First-principles data

Sc2TiO3 in P-3m1, #164 by r2SCAN → mean density of states in a window of roughly ±0.2 eV centred on EF 0.460 states/eV per atom
SrAl2HfO6 in P-6m2, #187 by r2SCAN → mean density of states in a window of roughly ±0.2 eV centred on EF 0.111 states/eV per atom
NbMoS4 in R3m, #160, P = 3 GPa by LDA (remark: doubtful: the average over energy may be far from the value at the Fermi level itself, and can even change the other way) → mean density of states in a window of roughly ±0.2 eV centred on EF 0.430 states/eV per atom
Ta5AgIn4 in P4/mmm, on the lattice of Hf5AgIn4 by LDA → mean density of states in a window of roughly ±0.2 eV centred on EF 0.628 states/eV per atom
CsAgF4 in P4/mmm, #123, at the lattice parameters of CsCuF4 by LDA → mean density of states in a window of roughly ±0.2 eV centred on EF 0.194 states/eV per atom
Y2Cr2C3 in C2/m, +2% biaxial strain in the (001) plane, other dimensions held by HSE06 → mean density of states in a window of roughly ±0.2 eV centred on EF 0.376 states/eV per atom, strain energy per atom 12.49 meV/atom, average in-plane stress (σxx + σyy)/2 (tensile > 0) 7.269 GPa
Ca2AgPt3 in R-3m by PBEsol+SOC → mean density of states in a window of roughly ±0.2 eV centred on EF 0.592 states/eV per atom
KNi2Te2 in I4/mmm, #139 by LDA → mean density of states in a window of roughly ±0.2 eV centred on EF 0.946 states/eV per atom, elastic stiffness coefficient c11 72.34 GPa, elastic stiffness coefficient c12 31.07 GPa, elastic stiffness coefficient c13 41.86 GPa, elastic stiffness coefficient c33 45.00 GPa, elastic stiffness coefficient c44 -14.11 GPa
SnGe4C in Cm, #8 by HSE06 → mean density of states in a window of roughly ±0.2 eV centred on EF 0.061 states/eV per atom
La2MnCo3P4 in P-4m2, #115, at the lattice parameters of La2MnIr3P4 by LDA → mean density of states in a window of roughly ±0.2 eV centred on EF 0.769 states/eV per atom, degree of spin polarisation around EF 3.32 %, highest spin moment of any atom 2.441 μ_B
YMn2C2 in I4/mmm, #139 by LDA+SOC → mean density of states in a window of roughly ±0.2 eV centred on EF 0.904 states/eV per atom, highest spin moment of any atom 0.289 μ_B, maximum absolute site-resolved orbital moment m_orb 0.004 μ_B
CrP in Cmcm, #63 by r²SCAN-L → mean density of states in a window of roughly ±0.2 eV centred on EF 0.926 states/eV per atom, average Fermi velocity 2.420 10⁵ m/s
BaRu2Ga5 in Immm, #71 by LDA → mean density of states in a window of roughly ±0.2 eV centred on EF 0.555 states/eV per atom
FeCoPI, isolated sheet, +3% equibiaxial in-plane strain by r2SCAN → mean density of states in a window of roughly ±0.2 eV centred on EF 0.714 states/eV per atom
Ru2CoPt4Cu in P4/mmm, #123, ε_biax = -1% in the (001) plane by r2SCAN → mean density of states in a window of roughly ±0.2 eV centred on EF 0.897 states/eV per atom, degree of spin polarisation around EF -19.81 %, highest spin moment of any atom 2.267 μ_B
PdNi2Ge4 in R-3m, #166 by r2SCAN → mean density of states in a window of roughly ±0.2 eV centred on EF 0.316 states/eV per atom
Sr2RuAlSe6 in Fm-3m, #225 by OFR2 → mean density of states in a window of roughly ±0.2 eV centred on EF 0.805 states/eV per atom, degree of spin polarisation around EF 8.23 %, highest spin moment of any atom 1.053 μ_B
WReSeS3, isolated sheet by SOGGA → mean density of states in a window of roughly ±0.2 eV centred on EF 0.434 states/eV per atom
ordered Sn2NTe0.5Se0.5 in P-6m2, #187 by HSE12 (remark: doubtful) → mean density of states in a window of roughly ±0.2 eV centred on EF 0.331 states/eV per atom
Pd3Cu7 in C2/m, #12, uniaxial strain ε = +1.2% along [001] by HSE06 → mean density of states in a window of roughly ±0.2 eV centred on EF 0.207 states/eV per atom, strain energy per atom 0.996 meV/atom, σ (uniaxial, tension positive) 1.948 GPa
hcp Ta by WC+SOC → mean density of states in a window of roughly ±0.2 eV centred on EF 1.368 states/eV per atom
Ag2PtCu4Al3 in P3m1 by PBEsol → mean density of states in a window of roughly ±0.2 eV centred on EF 0.352 states/eV per atom
CrCu2ZnN in P4/mmm, #123, ε_biax = -1.5% in the (001) plane by LDA → mean density of states in a window of roughly ±0.2 eV centred on EF 0.511 states/eV per atom, degree of spin polarisation around EF 24.54 %, highest spin moment of any atom 0.844 μ_B, spin-orbit-induced magnetic anisotropy energy (positive for an easy axis) -0.008 meV/atom, Ku -0.126 MJ/m³, mL (most magnetic element) -0.003 μ_B
Fe2Al in P-3m1, #164 by PBEsol → mean density of states in a window of roughly ±0.2 eV centred on EF 0.591 states/eV per atom, average Fermi velocity 4.359 10⁵ m/s, degree of spin polarisation around EF -13.57 %, isotropic shear modulus μ (Hill approximation) 82.73 GPa, E_Hill 213.6 GPa, elastic stiffness coefficient c11 327.8 GPa
Zr2AgAuCd4 in Amm2, #38 by SOGGA → mean density of states in a window of roughly ±0.2 eV centred on EF 0.521 states/eV per atom
Sr2CuO2Cl2 in I4/mmm, #139, uniaxial strain ε = +2% along [110] by r2SCAN → mean density of states in a window of roughly ±0.2 eV centred on EF 0.126 states/eV per atom, strain energy per atom 3.161 meV/atom, σ (uniaxial, tension positive) 2.951 GPa
Ir2Ag3 in R-3m, #166 by r2SCAN → mean density of states in a window of roughly ±0.2 eV centred on EF 0.871 states/eV per atom
Ti5W in P6/mmm, #191 by LDA → mean density of states in a window of roughly ±0.2 eV centred on EF 1.135 states/eV per atom
Ti3MoC4 in R-3m, #166 by vdW-DF-cx → mean density of states in a window of roughly ±0.2 eV centred on EF 0.297 states/eV per atom
Ta3VNi2 in Fmm2, #42 by HISS → mean density of states in a window of roughly ±0.2 eV centred on EF 0.721 states/eV per atom
Nb7Mo in P4/mmm, #123 by vdW-DF-C09 → mean density of states in a window of roughly ±0.2 eV centred on EF 1.281 states/eV per atom
RuGe in P6/mmm, #191 by BEEF-vdW → mean density of states in a window of roughly ±0.2 eV centred on EF 1.330 states/eV per atom